First-principles data

According to MACE-MPA-0 (machine-learned potential), MgSnTeO6 (P312) has a bulk modulus K of 113 GPa.
At the r2SCAN level, HfTiPd4Al2 (P-6m2) shows a volume of 16.3 Å³/atom.
At the HISS level, Hf3NbCN3 (Pmm2) (remark: doubtful: the k-mesh, or the interpolation on it, may be too coarse) shows an average DOS within approximately ±0.2 eV of the Fermi level of 0.231 states/eV per atom.
At the mTASK level, HgMn3Se3Te (P3m1) (remark: not the ground state) shows a harmonic mean of the directional hole effective masses of 0.300 mₑ and a highest spin magnetic moment among all atomic sites of 4.643 μ_B.
According to MACE-MPA-0 (machine-learned potential), Sr2IrAuC (P4/mmm) has an arithmetic mean of the Voigt and Reuss shear moduli of 26.74 GPa, a VRH-averaged elastic modulus E of 70.12 GPa, an elastic stiffness c11 of 98.60 GPa, an elastic stiffness c12 of 23.07 GPa, an elastic stiffness c13 of 20.35 GPa and an elastic stiffness c33 of 289.3 GPa.
At the HSE06 level, In2GaP3 (R3) shows a ΔEf of -0.37 eV atom⁻¹.
According to HSE06, Sr2CdBiSb (Cmc21) has a calculated VBM–CBM gap of 0.75 eV.
At the HSE06+D3 level, Al2Te5 (Cmc21) (-1% biaxial strain in the (001) plane) (remark: without LO-TO splitting) shows a highest Γ-point phonon frequency of 395 1/cm.
According to HSE06, Ti3InB (Pm-3m) has an average DOS within approximately ±0.2 eV of the Fermi level of 0.482 states/eV per atom, an arithmetic mean of the Voigt and Reuss shear moduli of 109.8 GPa, a VRH-averaged elastic modulus E of 261.5 GPa, an elastic stiffness c11 of 329.3 GPa, an elastic stiffness c12 of 46.90 GPa and an elastic stiffness c44 of 92.71 GPa.
At the r²SCAN+rVV10 level, AlBN2 (Pm) (+3.6% biaxial strain in the (100) plane) shows a volume of 9.9 Å³/atom.
At the PBEsol+D3(BJ) level, Ba3SiO (Imma) (remark: doubtful: it includes the strain energy of another functional's geometry) shows a ΔEf of -1.31 eV atom⁻¹.
At the r2SCAN level, VMn2 (I4/mmm) shows a volume of 11.3 Å³/atom.
At the PET-MAD-S 1.6 (machine-learned potential) level, Ra2Ba3SrSe6 (Cm) shows a volume of 36.6 Å³/atom.
According to PBEsol, CaZn3O4 (P-43m) has a lowest ω_opt(Γ) (< 0 if imaginary) of 131.8 1/cm, an ε∞ (isotropic average) of 4.495, an average κL at room temperature of 16.53 W/mK, a κl,avg (300 K, no isotope scattering) of 17.30 W/mK, a directionally averaged long-wavelength refractive index of 2.120 and a linear birefringence (e-ray index minus o-ray index) of 0.000.
According to PBEsol, TiSi4TaC6 (P3m1) (+1.2% biaxial strain in the (10-10) plane) has a volume of 11.6 Å³/atom.
According to PBEsol, LuScN2 (P3m1) has an average DOS within approximately ±0.4 eV of the Fermi level of 0.052 states/eV per atom, an arithmetic mean of the Voigt and Reuss shear moduli of 156.2 GPa, a VRH-averaged elastic modulus E of 370.6 GPa, an elastic stiffness c11 of 404.1 GPa, an elastic stiffness c12 of 94.16 GPa and an elastic stiffness c13 of 92.41 GPa.
At the PBEsol level, Sc2InGaN4 (Amm2) (-1.2% uniaxial strain along [100]) shows an energy difference ΔE with respect to the unstrained lattice of 1.100 meV per atom and a stress along the uniaxial loading direction (positive for tension) of -2.000 GPa.
At the r2SCAN level, TiV2SiC4 (P3m1) (on the lattice of TiMo2SiC4) shows a mean distance to the closest neighbouring atom of 1.954 angstrom and a mean distance between the vanadium site and the 4 closest atoms of 1.983 angstrom.
At the r2SCAN level, Ir3In2Al (P4/mmm) shows a lowest ω_opt(Γ) (< 0 if imaginary) of 62.89 1/cm.
According to PBEsol, Cs2HgGeSe4 (I-42m) (-1.2% uniaxial strain along [110]) has a total (electronic + ionic) dielectric constant of 10.0.
At the HSE06 level, InB3Sb2As2 (Amm2) (-3% biaxial strain in the (001) plane) shows a calculated VBM–CBM gap of 0.00 eV.
According to PBEsol, yttrium zirconate (Y2Zr2O7) (C2/m) has a lowest ω_opt(Γ) (< 0 if imaginary) of 68.34 1/cm, an average κL at room temperature of 4.005 W/mK and a κl,avg (300 K, no isotope scattering) of 4.011 W/mK.
According to GFN1-xTB (tight binding), 1T-titanium disulfide (P-3m1) (remark: doubtful: it relaxed to a cell whose proportions differ from the given one's by over 8%) has an average DOS within approximately ±0.2 eV of the Fermi level of 1.669 states/eV per atom and a mean carrier speed at the Fermi energy of 0.491 10⁵ m/s.
At the HSE06 level, Mn2VAl3 (P4/mmm) (remark: doubtful) shows a volume of 14.8 Å³/atom.